First-principles data

At the r2SCAN level, the (211) surface of Sr4MgPdSi2 in I4/mcm shows an E_vac − E_F of 2.1 eV. At the r2SCAN level, the (001) surface of MoSi in P4/nmm shows an E_vac − E_F of 4.3 eV. According to r2SCAN, the (01-18) surface of La3Rh2Sb3 in R-3m has an E_vac − E_F of 3.7 eV. At the r2SCAN level, the (001) surface of LaMn2Si2 in I4/mmm shows an E_vac − E_F of 2.2 eV. According to r2SCAN, the (150) surface of MnFeB in Cmcm has an E_vac − E_F of 4.5 eV. According to r2SCAN, the (211) surface of B2 MgAu has an E_vac − E_F of 3.9 eV. At the r2SCAN level, the (130) surface of Ti4O4N in I4/m shows an E_vac − E_F of 2.4 eV. According to r2SCAN+rVV10, the (01-14) surface of Y3Zr2N4 in P-3m1 has an E_vac − E_F of 2.4 eV.